PBE gives Cd substituting for Bi (site 1 of 2) in ScBi2AlO6 in R3 (25% Cd) (remark: doubtful: a missing or small moment may come from starting with too little spin, or none) a net spin moment of the cell of 0.000 μB and a largest spin moment on one atom of 0.000 μB.
PBEsol gives a neutral C vacancy (VC) in rhombohedral HfZrCN in R3m, rhombohedral (28-atom supercell) a mean outward shift of the defect site's first shell of neighbours of 0.089 Å and a largest shift of a host atom of 0.096 Å.
PBE+D3(BJ) predicts that a 2D form of rhombohedral CdCl2 in R-3m, rhombohedral (2 monolayers) has an electron affinity of 4.2 eV.
r2SCAN gives tetragonal AgNiIn(100) in I4mm, tetragonal (film thickness 4.7 Å) (remark: doubtful) a density of states within about 0.2 eV of the Fermi level of 0.728 states/eV per atom.
revPBE gives the (0001) surface of Cu2Al3 in P-3m1 (15.2 Å film) a density of states within about 0.2 eV of the Fermi level of 0.332 states/eV per atom.
In experiments on Ta2O5 (phase not stated), the formation enthalpy is -488.8 kcal/mol (298 K, combustion calorimetry). PBE predicts that orthorhombic Ta2O5 in Pbam, orthorhombic has a formation energy of -2.8 eV/atom.
PBE0 predicts that a neutral Bi-on-Sb antisite defect (BiSb) in rhombohedral SnBiSbTe4 in R3m, rhombohedral (28-atom supercell) has a calculated widest gap near the Fermi level of 1.077 eV and a calculated gap between filled and empty levels of 1.077 eV.
PBE+D3(BJ) predicts that rhombohedral Ga2SeS in R3m, rhombohedral has a volume of 23 Å³/atom.
PBEsol gives the (100) surface of ZrO2 in P42/nmc (9.0 Å film) a mean distance to the nearest neighbour of 2.056 Å, a distance between the film's outermost nuclei of 7.306 Å and a shortest distance between two atoms of 2.015 Å.
rev-vdW-DF2 gives Sb replacing Sn (SbSn) in monoclinic TiSnS2Se2 in P2/m, monoclinic (substituted fraction x = 1/4) a density of states within about 0.4 eV of the Fermi level of 0.324 states/eV per atom.
PBEsol gives a 2D form of Hf4S3Te4Se (remark: doubtful: it includes the strain energy of another functional's geometry) an energy of mixing from Hf4S3Se5 and Hf4S3Te5 as such sheets of -0.292 meV/atom.
PET-OMat-S (machine-learned potential) gives orthorhombic ZrTiPt2Si2 in Pmn2_1, orthorhombic a lowest optical phonon at the zone centre (negative if imaginary) of 79.69 cm⁻¹.